- Sn2Si5C (space group P3m1): MACE-MPA-0 (machine-learned potential) ΔE_f 0.39 eV atom⁻¹
- chromium monoboride (space group P63/mmc): HSE06 theoretical VBM–CBM gap 0.00 eV [expt.: CrB (orthorhombic, Bf type, Cmcm): band gap 0 eV (metallic, no gap)]
- Ti6Si2BC (space group C2/m): r2SCAN volume per atom 13.9 Å³ per atom
- Zr5Ni4Al (space group P4/m), +1.6% axial strain in the [110] direction: r2SCAN c lattice constant 3.279 angstrom, crystal density 6.981 g/cm^3, average distance from each atom to its closest neighbor 2.662 angstrom, smallest first-neighbour distance of nickel 2.572 angstrom, maximum first-shell Ni–neighbour separation r_max 2.904 angstrom, average transverse strain -0.539 %
- Nb10Mo (space group C2/m), at 4 GPa: r2SCAN density of states within about 0.4 eV of the Fermi energy 1.228 states/eV per atom
- Sr8RuPtO12 (space group R-3): MACE-MPA-0 (machine-learned potential) (remark: without LO-TO splitting) highest Γ-point phonon frequency 540 1/cm
- C6H3Cl3 (space group C2/c), -0.8% (001) biaxial strain: PET-OMat-S+D3(BJ) (machine-learned potential) volume per atom 14.4 Å³ per atom
- SrCdO2 (space group P4/mmm): r2SCAN incompressibility 113 GPa
- Ca2ZrO4 (space group I4/mmm): HSE06 (remark: doubtful) effective mass of electrons 0.52 m₀
- BeHgGe2P4 (space group I-4): r2SCAN (remark: doubtful) effective mass of electrons 0.28 m₀
- RbAs4N3O6 (space group P6/mmm): r²SCAN+D3(BJ) crystal density 3.829 g/cm^3, average distance from each atom to its closest neighbor 1.761 angstrom, unit cell dimension a 5.239 angstrom, c lattice constant 9.546 angstrom, Rb-site bond length averaged over the 12 nearest neighbours 3.111 angstrom
- Au5AgSb (space group P4/mmm), -1.5% biaxial strain in the (100) plane: HSE06 density of states within about 0.2 eV of the Fermi energy 0.320 states/eV per atom
- TaWMo2Se8 (space group P-6m2), -1.5% biaxial strain in the (0001) plane: r²SCAN+rVV10 volume per atom 20.6 Å³ per atom
- La2S2Te (space group I4/mmm): PBEsol crystal density 5.383 g/cm^3, average distance from each atom to its closest neighbor 2.951 angstrom, unit cell dimension a 4.533 angstrom, c lattice constant 14.10 angstrom, La-site bond length averaged over the 4 nearest neighbours 2.749 angstrom
- Fe5Al2 (space group R-3m): EAM (force field) Voigt–Reuss–Hill shear modulus 70.04 GPa, Hill-averaged Young's modulus 180.5 GPa, elastic stiffness c11 244.0 GPa, elastic stiffness c12 98.19 GPa, elastic stiffness c13 82.52 GPa, elastic stiffness c33 267.3 GPa
- Pd8CoCuIn6 (space group I4/mmm): SevenNet-l3i5 (machine-learned potential) elastic stiffness c11 170.7 GPa, elastic stiffness c12 88.41 GPa, elastic stiffness c13 127.0 GPa, elastic stiffness c33 147.4 GPa, elastic stiffness c44 34.01 GPa
- Pb6S2SeTe3 (space group Pmmm): r²SCAN+rVV10 ΔE_f -0.53 eV atom⁻¹
- C5N4 (space group R3c), +3% biaxial strain in the (11-20) plane: HSE06+D3 theoretical VBM–CBM gap 7.74 eV
- Sn3Si3N8 (space group Pm): HSE06+BSE index of refraction at 589 nm (excitons included) 2.271
- Cu2HgGeS4 (space group P1): MACE-MPA-0 (machine-learned potential) incompressibility 42 GPa
- Cd6SnS3Se4 (space group Cm), +1% (001) biaxial strain: PBEsol volume per atom 21.9 Å³ per atom
- IrCo2PtAl4 (space group R-3m): HSE06 ΔE_f -0.95 eV atom⁻¹
- wolframite-type magnesium tungsten oxide (space group P2/c), -1% axial strain in the [010] direction: SCAN effective mass of electrons 2.42 m₀
- Ta3W2Mo3 (space group Imm2): r2SCAN maximum first-shell W–neighbour separation r_max 3.205 angstrom